Simulation summary

formula	symmetry	system	theory	remark	result	measured
CaAgBi	P6₃mc	-	r²SCAN+rVV10	-	energy above hull 0.0 meV/atom; cohesive energy 3.29 eV/atom; density 7.57 g/cm³; formation energy with spin-orbit coupling -0.626 eV/atom	-
Y₃BiO₇	P1̄	absolute temperature 300 K	DFT-r2SCAN	-	frequency below which heat is carried (50%) 50 cm-1; frequency below which heat is carried (90%) 157 cm-1	-
Fe₂O(PO₄)	C2/c	-	r²SCAN+U	-	vibrational free energy (50 K) 81 meV/atom; vibrational free energy (100 K) 80 meV/atom; vibrational free energy (200 K) 72 meV/atom; vibrational free energy (298 K) 58 meV/atom; vibrational free energy (600 K) -21 meV/atom; vibrational free energy (1000 K) -177 meV/atom	-
In₂Se₃	Cc	-	r²SCAN+rVV10 and r²SCAN	-	strongest Raman line 140 cm-1; strongest Raman line percent of area 51; strongest Raman line efficiency 7400 ×10⁻⁹ per cm per sr; total Raman efficiency 15000 ×10⁻⁹ per cm per sr; mean electronic permittivity 7.01	In2Se3 (phase not stated): electronic permittivity 9.53
Ba₃V₂Se₈	R3̄m	p-type carriers	HSE06 + SOC	-	Seebeck coefficient at 600 K (doping 1e+18 per cm³) 553 μV/K; Seebeck coefficient at 600 K (doping 1e+19 per cm³) 355 μV/K; Seebeck coefficient at 600 K (doping 1e+20 per cm³) 166 μV/K; Seebeck coefficient at 600 K (doping 1e+21 per cm³) 84 μV/K	-
YScIn2O6	R3	-	DFT-r2SCAN	-	electronic permittivity 4.23; ionic permittivity 10.3; refractive index 2.06; birefringence 0.054; reflectance below the gap 0.119; electronic polarisability 16.0 Å³ per formula unit	-
Zn₂MnPd₂O₈	C2/m	-	DFT-r2SCAN	-	formation energy -1.18 eV per atom	-
Cd₂SnSiAs₄	I4̄2m	conduction electrons	r²SCAN + SOC	The undoped crystal's own electrons and holes change the coefficient by 10 μV/K or more up to 10¹⁹ per cm³ at 300 K, up to 10¹⁹ at 600 K and up to 10²⁰ at 900 K, and the second set's often at heavier doping and lower temperature too. Those values hang on the gap, and on giving electrons and holes the same relaxation time. r2SCAN usually makes a gap too narrow	highest power factor over relaxation time (300 K) 4.6 ×10¹⁰ W/(m K² s); highest power factor over relaxation time (600 K) 16 ×10¹⁰ W/(m K² s); highest power factor over relaxation time (900 K) 36 ×10¹⁰ W/(m K² s)	-
LiYbW₂O₈	P2/c	-	DFT-HSE06	-	electronic permittivity 3.93; refractive index 1.98; birefringence 0.084; reflectance below the gap 0.109; electronic polarisability 16.9 Å³ per formula unit	-
TiSnO₄	I4₁md	-	DFT-r2SCAN	-	highest polar longitudinal frequency 771 cm-1	-
SrIrTeO₆	P312	-	DFT-r2SCAN	without LO-TO splitting	highest zone-center phonon 681 cm⁻¹	-
CaFeSn(PO₄)₃	R3c	-	DFT-HSE06	-	electronic permittivity 2.83; refractive index 1.68; birefringence 0.010; reflectance below the gap 0.065; electronic polarisability 21.4 Å³ per formula unit	-